rock-salt gallium telluride (Fm3̄m, #225) by HSE06 hybrid DFT -> electronic DOS in a window of about ±0.2 eV centered on the Fermi energy 0.400 states/eV per atom, average Fermi velocity 11.37 10⁵ m/s
AgCu₂Al (I4̄m2, #119) by LDA (VWN) -> electronic DOS in a window of about ±0.2 eV centered on the Fermi energy 0.309 states/eV per atom, average Fermi velocity 9.870 10⁵ m/s
MgPt (P4/mmm, #123) by HSE06 hybrid DFT -> electronic DOS in a window of about ±0.2 eV centered on the Fermi energy 0.175 states/eV per atom
In₄AlN₂As₃ (R3m, #160) by r2SCAN+SOC -> electronic DOS in a window of about ±0.2 eV centered on the Fermi energy 0.091 states/eV per atom
CaScNi₂Ga₂ (P3̄m1, #164) by HSE06 hybrid DFT -> electronic DOS in a window of about ±0.2 eV centered on the Fermi energy 0.568 states/eV per atom
BaScIn₂ (P4/mmm, #123) by r2SCAN meta-GGA -> electronic DOS in a window of about ±0.2 eV centered on the Fermi energy 0.718 states/eV per atom, average Fermi velocity 4.255 10⁵ m/s
Sr₂IrNi₂ (Immm, #71) by AM05 -> electronic DOS in a window of about ±0.2 eV centered on the Fermi energy 0.676 states/eV per atom
Ta₃Cu (P4/mmm, #123) by PBEsol+SOC -> electronic DOS in a window of about ±0.2 eV centered on the Fermi energy 0.981 states/eV per atom
BaCuZn2 (R-3m) by SCAN -> electronic DOS in a window of about ±0.2 eV centered on the Fermi energy 0.584 states/eV per atom, average Fermi velocity 5.446 10⁵ m/s
FeCd2Ag (P4/mmm), +3% biaxial strain in the (001) plane by HSE06 hybrid DFT -> electronic DOS in a window of about ±0.2 eV centered on the Fermi energy 0.331 states/eV per atom, spin polarisation in the vicinity of the Fermi level -35.16 %, maximum local spin moment 3.429 μB
HfTa₃C₂As₂ (P3m1, #156) by HSEsol+SOC -> electronic DOS in a window of about ±0.2 eV centered on the Fermi energy 0.190 states/eV per atom
Zr₂CAs (P6₃/mmc, #194) by DFT-LDA -> electronic DOS in a window of about ±0.2 eV centered on the Fermi energy 0.632 states/eV per atom